DFT results

non-polar orthorhombic (Pbcn) Hf0.5Zr0.5O2 with Ga on 6.25% of the cation sites and F on 3.12% of the anion sites, stress-free, one quasi-random Hf15Zr15Ga2O62F2 cell by HSE06 on r²SCAN+rVV10 geometries (remark: not checked against measurements) => theoretical band-gap energy (counting any defect levels) 6.10 eV
Ru(chd)(CO)3 adsorbed on Ru(10-15), chd: 1,3-cyclohexadiene by rev-vdW-DF2 (remark: this method missed its lab check on binding energies; some starts fell apart, so it may be short-lived) => ΔG$_{ads}$ (harmonic approximation, 200 °C, 10 Pa) -2.46 eV, ΔG$_{ads}$ (harmonic approximation, 300 °C, 10 Pa) -2.11 eV, ΔG$_{ads}$ (harmonic approximation, 400 °C, 10 Pa) -1.77 eV
Cu with native oxide, represented by Cu$_2$O(100) bearing 5.6 bridging OH/nm², compared to SiOCH-like methylated a-SiO$_2$ bearing 2.8 Si-CH$_3$/nm² and 1.4 OH/nm², initial uptake of tricarbonyl(trimethylenemethane)ruthenium after the inhibitor bis(dimethylamino)dimethylsilane (100 Pa; a full layer wherever it stays), precursor at 10 Pa by transition-state theory on HSE06-D3(BJ)//r²SCAN+rVV10 (no better than guessing on published processes) (remark: r2SCAN+rVV10 missed its lab check on sticking probabilities; first steps on ideal surfaces, not a film's selectivity; one patch of a glass that a learned potential made; the limits are for a further step that takes 1 s or no time; the slab may have a lower form; this approach missed its lab check on selectivity; uptake on SiOCH may be too high; uptake on oxidised Cu is rough) => lower limit of log10(uptake rate on oxidized Cu / uptake rate on SiOCH) at 150 °C 6.3, lower limit of log10(uptake rate on oxidized Cu / uptake rate on SiOCH) at 250 °C 3.8, lower limit of log10(uptake rate on oxidized Cu / uptake rate on SiOCH) at 350 °C 2.5, log10(r$_{ox}$-Cu/r_SiOCH) upper bound (150 °C) 13.3, log10(r$_{ox}$-Cu/r_SiOCH) upper bound (250 °C) 10.7, log10(r$_{ox}$-Cu/r_SiOCH) upper bound (350 °C) 8.9
Si$_{40}$O$_{40}$N$_{18}$C$_{10}$H$_{14}$ model of amorphous SiOCN with 11 at.% hydrogen, reaction Si-N + HF → Si-F + H-N of one molecule with one Si-N bond, at one 1.75 Å bond picked for a low product, with the attacked Si bonded to 2 O and 2 N, and the leaving N to 3 Si at angles of 125° and 126° to the bond by r²SCAN+rVV10 (remark: barely checked against measurements; the glass is a bond-switching model; probably about 0.2 eV too low, to judge by coupled cluster on molecules) => transition-state energy relative to the gas-phase molecule and pristine glass 0.44 eV, E$_a$ (from the molecule's lowest state next to the bond) 0.92 eV
an interstitial O2 molecule in amorphous In-Zn oxide (In:Zn = 1:1) by DD-PBE0 (remark: a learned potential made the glass; not checked against measurements, and a related check on crystals missed) => standard deviation σ of the (0/-2) transition energy level over sites adjoining voids 0.32 eV, standard deviation σ of the (-1/-2) transition energy level over sites adjoining voids 0.31 eV
cyclo[C(C)CCHCHCHCH]* on Mo(110) by rev-vdW-DF2 => shortest C–Mo bond length between adsorbate and surface 2.08 Å, longest carbon-carbon bond length in the adsorbate 1.48 Å
the reaction MoH2Cp2(g) + 3 SiH2I2(g) → MoSi2(s) + SiI2(g) + 5 C2H2(g) + 4 H2(g) + 4 I(g) by ωB97M(2) with measured sublimation enthalpies and rev-vdW-DF2's formation energy of the solid (remark: the same calculation in ωB97M-V missed its lab check) => ΔH(298 K) of reaction 16.38 eV
wet chemical oxidation of the Si-Si bond in silicon (cluster model Si(OH)$_3$-SiH$_3$) by aqueous HO$_2$⁻, 1 further explicit water, etchant at 1 mol/L, multistep oxidation by ωB97M-V/SMD//B3LYP-D4 (remark: this method missed its lab check; with so few waters the separated reactants lie too high, so the etchant seems too reactive) => electronic energy of the pre-reaction complex with respect to the separated reactants -77.8 kJ mol⁻¹, ΔE$_{elec}$ of TS1 (Si-O formation) vs. separated reactants -54.5 kJ mol⁻¹, electronic energy of the intermediate (IM, adduct) relative to the separated-reactant asymptote -77.5 kJ mol⁻¹, electronic energy of the second transition state relative to the separated reactants (Si-O forms, Si-Si breaks, O-O breaks and H transfer) -47.1 kJ/mol, product complex (PC) electronic energy relative to infinitely separated reactants -623.2 kJ mol⁻¹
O vacancy with 2 added H atoms near the amorphous Al$_2$O$_3$/amorphous InGaZnO$_4$ interface, 6.6 Å into the amorphous InGaZnO4 from interface 2 by HISS (remark: one site in one model; a metastable level in HSE06; the passivant doesn't stay bonded at the defect; includes a wider rearrangement of the stack; the same calculation in HSE06 missed its lab check) => (+3/+2) charge transition level above the VBM of amorphous InGaZnO$_4$ 2.22 eV
rhombohedral ZnInGaO$_4$ in R3m, ordered model, averaged over directions by r²SCAN + Boltzmann transport (3- and 4-phonon scattering) (remark: not checked against measurements; the real, disordered material conducts heat much less well) => κ$_L$ (300 K, isotopically pure) 25.3 W m⁻¹ K⁻¹
gaseous SnMe3(dmae), name: (2-dimethylaminoethoxo)trimethyltin by ωB97X-D3(BJ) => maximum bond angle θ(C-Sn-N) 166 °, smallest ∠(C–Sn–O) 97 °, maximum bond angle θ(C-Sn-O) 112 °, ∠N–Sn–O 69 °
GaAs in F-43m, ordered Y-for-Ga substitution (1 per 8 Ga sites), neutral Ga7YAs8 cell of symmetry F-43m, in tension along [111], other stresses relaxed by r2SCAN => ε$_{trans}$ along [1-10] at ε$_{axial}$ = +1% -0.3 %, ε$_{trans}$ along [1-10] at ε$_{axial}$ = +2.5% -0.6 %, ε$_{trans}$ along [1-10] at ε$_{axial}$ = +5% -1.2 %, ε$_{trans}$ along [1-10] at ε$_{axial}$ = +7.5% -1.7 %, ε$_{trans}$ along [1-10] at ε$_{axial}$ = +10% -2.1 %, ε$_{trans}$ along [1-10] at ε$_{axial}$ = +12.5% -2.5 %
the gas-phase dissociation RuOCl2 → RuCl2 + O by r²SCAN-D4//ωB97X-D3(BJ) (remark: not checked against measurements; a ground state's spin is unsure) => energy required to break the bond at T = 0 K 4.60 eV
monoclinic HfO$_2$, pair made of Cu at an interstitial site and Hf-site Mg, in its lowest form at each charge by HSE06 (remark: the supercell may bias an open shell's anisotropy; not checked against measurements) => CTL (+1/0) referenced to the valence band edge, cell volume changed hydrostatically by -1.5% 1.137 eV, CTL (+1/0) referenced to the valence band edge, cell volume changed hydrostatically by +1.5% 1.135 eV, Fermi level above E$_V$ at which the stable charge state changes between +1 and 0, with -2% biaxial strain in the (001) plane 1.184 eV, Fermi level above E$_V$ at which the stable charge state changes between +1 and 0, with +2% biaxial strain in the (001) plane 1.130 eV, defect level E(+1/0) − E$_v$, uniaxially stressed along [100] to -1% strain 1.135 eV, defect level E(+1/0) − E$_v$, uniaxially stressed along [100] to +1% strain 1.125 eV
Σ17 (223) symmetric tilt CSL boundary about the [1-10] axis in fcc Au by PBEsol (remark: the same calculation in r2SCAN missed its lab check) => grain boundary energy 0.377 J/m²
reaction Co(acac)3(g) + 2 SiH2Cl2(g) → CoSi2(s) + 2 CH3CCH(g) + 3 CH2CO(g) + 3 CO(g) + 7/2 H2(g) + 4 HCl(g), acac: acetylacetonate by r²SCAN+rVV10//rev-vdW-DF2 (remark: this method missed its lab check, putting depositions too far uphill) => electronic energy change of the reaction, ΔE 16.71 eV, reaction Gibbs energy at 200 °C with all gaseous species at partial pressures of 1 bar 6.16 eV, reaction Gibbs energy at 300 °C with all gaseous species at partial pressures of 1 bar 4.28 eV, reaction Gibbs energy at 400 °C with all gaseous species at partial pressures of 1 bar 2.41 eV
porous organosilicate glass (SiCOH) with a CH3:Si ratio of 2:3 (Si$_{27}$C$_{18}$O$_{45}$H$_{54}$ model), one He atom, at one cell's bottleneck, centred 2.62 Å from the nearest atom of the undisturbed glass, closest contact He to H 2.72 Å by r²SCAN on r²SCAN+rVV10 geometries (remark: not checked against measurements; the glass is a bond-switching model) => percolation barrier for permeation through the glass, measured from the free gas 0.01 eV, migration energy E$_m$ (deepest site to the peak of the lowest-barrier path across the glass) 0.01 eV
hydrogenated amorphous silicon carbonitride (SiCN:H) with 21% H (modelled as Si46N32C26H28), one CO molecule, at one cell's bottleneck, in a ring of 11 Si, 7 C and 4 N atoms, centred 1.87 Å from the nearest atom of the undisturbed glass, closest contact O to H 2.07 Å by rev-vdW-DF2 on r²SCAN+rVV10 geometries (remark: not checked against measurements; the glass is a bond-switching model; for the intact gas, which may also react with the glass; counted from a lower form of the glass) => migration energy E$_m$ (deepest site to the peak of the lowest-barrier path across the glass) 0.92 eV
centrosymmetric orthorhombic (Pbcn) HfO$_2$ with Ti dopants on 37.5% of the metal sites, stress-free, one quasi-random Hf20Ti12O64 cell by LDA (remark: not checked against measurements) => theoretical band-gap energy (counting any defect levels) 3.05 eV
cubic BN in F-43m, N-site As, neutral, 1e20 defects/cm³, 300 K, relaxation-time approximation by r²SCAN + T-matrix and Boltzmann transport (remark: this method missed its lab check) => frequency below which phonons contribute 50% of κ$_L$ 9.8 THz, MFP below which phonons contribute 50% of the lattice thermal conductivity 120 nm
Mg-V co-doped h-BN-like AlN (33.3% Mg, 16.7% V of cation sites), constrained to be planar, stress-free, one quasi-random Al24Mg16V8N48 cell by r²SCAN+rVV10 => average effective coordination number of N 4.5, mean N bond length 1.974 Å
amorphous Al2O3 with 7.2 OH per nm², C atom (bonded to 2 O and C) of intact adsorbed tBuCOOH, coverage 0.90 per nm² by r²SCAN ΔSCF on r²SCAN+rVV10 geometries (remark: not checked against measurements; one small patch, and a learned potential made the glass; the surface is metastable, as it has a lower form; less sure, as electrons probably drifted into a level that the hole pulls down) => core-level C 1s binding-energy shift (relative to C bonded to 2 O and C in gaseous tBuCOOH) 0.13 eV, final-state (screening) part of the C 1s shift (relative to C bonded to 2 O and C in gaseous tBuCOOH) -1.28 eV
Lu substituting for Al at the 180° domain wall on (11-20) in wurtzite AlN, the armchair inversion boundary, charge 0, one defect per 107 Å² of wall by LDA on r²SCAN+rVV10 geometries (remark: not checked against measurements) => energy of attraction between the defect and the domain wall (negative if they repel) 0.021 eV, magnitude of ΔE between the domains on either side of the wall 0.000 eV
amorphous multicomponent oxide with In, Ga and Zn cations in a mole ratio of 3:1:1, Ga atom (neighbours O at 1.87, 1.90, 1.91 and 2.18 Å; H at 1.63 Å; nearest metal Zn at 2.98 Å; 1.63 Å from the defect) at an O vacancy holding one H (charge -1; as H on metal; the missing O was bonded to 3 In and 1 Ga; nearest metals Ga at 1.7 Å, In at 2.4 Å, In at 2.6 Å, In at 2.9 Å and In at 3.4 Å) by HSE06 ΔSCF on r²SCAN geometries (remark: not checked against measurements; a learned potential made the glass; it may ionize in a larger cell; metals trap two of the electrons, and in HSE06 such forms are almost never as stable as charge +1; includes a lasting rearrangement of the glass; without the cell's charged background, about 0.2 eV higher per unit of positive charge) => Ga 2p core-level binding energy shift relative to the Ga average in the defect-free film -0.15 eV
isolated system of one neutral platinum atom and one neutral gold atom, lowest electronic state found, relative to the separate atoms by scalar-relativistic LDA (remark: not checked against measurements) => potential energy of interaction with the atoms 0.45 Å apart 8043.5 eV, potential energy of interaction with the atoms 0.5 Å apart 5573.9 eV, potential energy of interaction with the atoms 0.6 Å apart 2877.7 eV, potential energy of interaction with the atoms 0.7 Å apart 1601.2 eV, potential energy of interaction with the atoms 0.8 Å apart 928.3 eV, potential energy of interaction with the atoms 0.9 Å apart 554.9 eV
zinc blende GaN with Zn on 8.33% of the cation sites and Nb on 4.17% of the cation sites, stress-free, one quasi-random Ga42Zn4Nb2N48 cell by HSE06 on r²SCAN+rVV10 geometries (remark: not checked against measurements) => valence band top measured from that of the wurtzite phase, using anion alignment 0.54 eV, CBM offset from the wurtzite phase with alignment at the anions -0.26 eV
reaction Hdmap* → dmap* + H* on Si-terminated NiSi2(111), Hdmap: 1-dimethylamino-2-propanol, dmap: 1-dimethylamino-2-propoxide by r²SCAN+rVV10//rev-vdW-DF2 (remark: not checked against measurements) => ΔE$_r$ (each adsorbed species calculated separately) -1.30 eV
the gas-phase reaction TaCl4(O2CH) → TaHCl4 + CO2 by CCSD(T)//PBE0-D3(BJ) (remark: not checked against measurements) => ΔH‡ (298 K), one step 151.7 kJ mol⁻¹
gas-phase dissociation InMe(PH3)⁻ → In(PH3) + CH3⁻ by ωB97M-V//ωB97X-D3(BJ) (remark: not checked against measurements; more diffuse functions might bind the anion more) => ΔE of dissociation at 0 K 2.30 eV
polar o-HfO$_2$ with 6.25% of the cations replaced by Er and 1.56% of the O sites left vacant as compensation, (111) film at -2% biaxial strain, one quasi-random Hf30Er2O63 cell, single domain, axis 1 the long one and 3 along the polarization as counted from fluorite by PBEsol (remark: not checked against measurements) => e33 piezoelectric coefficient -1.53 C m⁻², e31 piezoelectric coefficient -0.92 C m⁻², e32 piezoelectric coefficient -1.39 C m⁻², e15 piezoelectric coefficient -0.09 C m⁻², e24 piezoelectric coefficient 0.73 C m⁻²
Ga vacancy near the interface of Al2O3 on GaN(0001), 0.8 Å into the GaN from interface 1, the Ga face, (0001), of GaN against Al2O3, at a site bonded to 3 N + 1 O, Fermi level at the VBM of GaN, against α-Ga by HISS (remark: one site in one model; a hybrid's energy for a metal is a doubtful reference; not checked against measurements) => E^f (q = -1) 8.98 eV
a-InGaO (In:Ga = 1:1), O atom (bonded to 1 In and 2 Ga; 3.39 Å from the defect) at an O vacancy holding one H (charge -1; as H on metal; the missing O was bonded to 3 In; nearest metals In at 1.7 Å, In at 1.9 Å, In at 2.4 Å, Ga at 3.4 Å and In at 3.4 Å) by r2SCAN (remark: such values missed their lab check; a learned potential made the glass; metals trap two of the electrons, and in HSE06 such forms are almost never as stable as charge +1) => ¹⁷O NMR quadrupolar coupling parameter C_Q 5.36 MHz, electric field gradient asymmetry parameter 0.35